Simulation summary

r²SCAN run on tetragonal Ba4Hf3O10 [No. 139] finished: density = 7.86 g/cm³, energy above competing phases = 0 meV/atom, cohesive energy = 6.83 eV/atom
RPBE run on monoclinic AgIn3Na2 (10-1) surface [No. 8] (remark: on the second side of (10−1), next to In and Na) finished: energy of N2's fragments side by side in RPBE = 3.08 eV
r²SCAN run on trigonal niobium hemicarbide [No. 164], dilute solid solution of phosphorus finished: heat of solution of P = -0.62 eV, heat of solution of P at saturation = 2.17 eV, change of volume by one atom of P = 9.0 Å³, binding energy of P with a vacancy = 0.19 eV
r²SCAN run on Y3AgN [Imma] finished: volume = 22 Å³ per atom
r²SCAN run on orthorhombic barium silicide [No. 62] finished: net magnetic moment = 0.0 μB per atom
derived from a search for surface states (r²SCAN) run on monoclinic OsSbTe [No. 14] (remark: may differ on a face or cut of like energy) finished: share of the crystal's semilocal gap that the face keeps = 25 %
r²SCAN run on orthorhombic InN2Sc [No. 26] finished: volume = 15 Å³ per atom
r²SCAN+rVV10 run on orthorhombic Cd2SeTe2Zn [No. 36] finished: density = 5.74 g/cm³, energy above competing phases = 30 meV/atom, cohesive energy = 2.58 eV/atom
HSE06 run on rhombohedral Bi2CuFeO6 [No. 146] finished: calculated least direct gap = 1.71 eV, density = 8.71 g/cm³, energy above competing phases = 116 meV/atom
r²SCAN run on orthorhombic Ag3PSe4 [No. 31] finished: bulk modulus = 42 GPa
r²SCAN run on orthorhombic PS2Sc3 [No. 71] finished: bulk modulus = 103 GPa
r²SCAN+rVV10 run on monoclinic GaTe2Y3 [No. 12] finished: volume = 28 Å³ per atom